First-principles data

- ZnCd3S3Se [Amm2]: MACE-MPA-0 (machine-learned potential) volume 26 Å³ per atom
- Sr3CaHf2Sn2O12 [P-4]: DFT-PBEsol volume 13 Å³ per atom
- YSc$_{3}$InN$_{5}$ [Cm], V$_\text{N}^{×}$ (next to 1 In and 5 Sc), 30-atom supercell, referenced to the pure elements: SevenNet-0 (machine-learned potential) defect formation energy 3.5 eV
- orthorhombic osmium diboride: DFT-PBE electronic DOS in a window of about ±0.4 eV centered on the Fermi energy 0.227 states/eV per atom
- Ga2S2Te [I41md], Zn substituting for Ga, 1 in 12: DFT-PBEsol M$_{tot}$ per cell 0.927 μ_B, maximum site-projected spin moment 0.168 μ_B
- antifluorite dilithium selenide [Fm-3m], (111) slab, film thickness 6.9 Å: DFT (LDA) electron affinity χ 1.6 eV
- YCu, (110) slab, roughly 7 Å in thickness, outermost Y sites occupied by Sc: DFT (LDA) electron work function 3.7 eV
- TiTaRu$_{2}$ [P4/mmm], (110) slab, film thickness 8.8 Å: PET-MAD-S 1.6 (machine-learned potential) surface energy γ 2.5 J m⁻²
- GeSi2 [Imm2], neutral Si-on-Ge antisite, 30-atom cell, Ge-rich: SevenNet-0 (machine-learned potential) defect formation energy 0.0 eV
- zinc germanium dinitride [R3m], (11-20) slab, film thickness 8.0 Å: DFT-PBEsol surface energy γ 1.3 J m⁻²
- TiSnS2Te2 [P3m1], neutral Te-on-S antisite (next to 3 Sn), 24-atom cell: PBE+D3(BJ) (remark: doubtful) electronic DOS in a window of about ±0.4 eV centered on the Fermi energy 0.540 states/eV per atom
- PbBi$_{2}$TiO$_{6}$ [R3], Li$_\text{i}^{×}$, 30-atom supercell, referenced to the pure elements: DFT-PBE (remark: doubtful: it includes the strain energy of another functional's geometry) defect formation energy -0.4 eV